DFT results

WC gives an isolated sheet of S2Se2SnV a magnetic moment of 0.11 μ_B/atom.
vdW-DF-cx predicts that Ir2NbO8Ru (#35) ([001] axis strained uniaxially by -1.6%) has a magnetic moment of 0.00 μ_B/atom.
DFT-LDA predicts that CrNaS2 (#166) (cell parameters taken from NaCrSe2) has a magnetic moment of 0.75 μ_B/atom.
GGA-PBEsol predicts that Ca2FeO6Ta (#123) (cell parameters taken from Pb2FeTaO6) has a magnetic moment of 0.38 μ_B/atom.
GGA-PBEsol gives CrN2O2Y2 (#187) (at 3 gigapascals) a magnetic moment of 0.21 μ_B/atom.
r2SCAN meta-GGA gives O3PbRu (#221) (at 2.5 gigapascals) a magnetic moment of 0.43 μ_B/atom.
r2SCAN meta-GGA predicts that Ba5NiO12Sn3 (#157) has a magnetic moment of 0.10 μ_B/atom.
revPBE gives awaruite (FeNi3) a magnetic moment of 1.22 μ_B/atom. Experiment gives FeNi3 (Pm-3m) a saturation moment per atom of 1.2 μB (Cu3Au type, 0 K, ordered state).